DFT-r2SCAN run on O solute at the Σ5(210)[001] STGB in fcc Cu, one solute atom per 0.86 nm² (remark: not checked against measurements) finished: surface segregation energy from an interstitial site in bulk Cu, solute at its most stable site on either fracture surface (negative if bound) = -2.12 eV